Simulation summary

formula; space group; system; functional; remark; result
NbSe6TaTe2Zr2; P3m1; -; r2SCAN+rVV10; -; "crystal density 6.558 g/cm³; mean nearest-neighbour (NN) spacing 2.678 Å; a-axis length 3.688 Å; c-axis length 50.97 Å; Zr-site bond length averaged over the 6 nearest neighbours 2.674 Å"
Mn-Pd-Ni compound Mn3Pd2Ni; Imma; -; DFT (PBEsol); -; magnetic moment per atom 2.18 Bohr magnetons per atom
Ti-Fe-Co-In compound Ti8FeCo3In4; P1; at 4 GPa; r2SCAN+rVV10; -; density of states within about 0.4 eV of the Fermi energy 0.811 states/eV per atom
Hf2PtGe; P21/m; +1.5% biaxial strain in the (001) plane; PET-OMat-S (machine-learned potential); -; "E(ε) − E(0) 3.467 meV atom⁻¹; direction-averaged in-plane stress σip (positive for tension) 2.314 GPa"
Ti-Co-Cu compound Ti2CoCu; I4/mmm; -; DFT (PBEsol); -; "density of states within about 0.2 eV of the Fermi energy 1.072 states/eV per atom; DOS spin polarization near EF 1.24 %; isotropic shear modulus μ (Hill approximation) 49.57 GPa; isotropic Young's modulus in the Voigt–Reuss–Hill (VRH) scheme 134.2 GPa; second-order elastic constant C11 203.7 GPa; second-order elastic constant C12 116.7 GPa"
Ca3As2; P63/mmc; -; hybrid DFT (HSE06); -; "energy at which optical absorption first reaches 10 per micrometre 2.863 eV; reflectivity at 589 nm 21.79 %; RI at 589 nm 2.751; imaginary refractive index (589 nm) 0.001; RI at 193 nm 1.435; imaginary refractive index (193 nm) 1.677"
Ta-Mn-Au compound Ta2MnAu9; P4/mmm; -; DFT (PBEsol); -; average volume per atom 17.1 A^3/atom
As2GaIn3NP; Cm; -; hybrid DFT (HSE06); doubtful: it includes the strain energy of another functional's geometry; enthalpy of formation -0.20 eV/atom
MgGeTl2In2O8; Cm; -; hybrid DFT (HSE06); -; calculated electronic band gap 1.84 eV
F2OPb2; P4_2/nmc; on the lattice of Sn2OF2; DFT-LDA; -; CBM effective mass 0.44 m₀
GaAl3P2Sb2; Cm; +3% biaxial strain in the (001) plane; DFT (PBEsol); -; "E(ε) − E(0) 15.62 meV atom⁻¹; direction-averaged in-plane stress σip (positive for tension) 3.308 GPa"
Ti8MoWIr6; I4/mmm; -; DFT (r2SCAN); -; average volume per atom 15.1 A^3/atom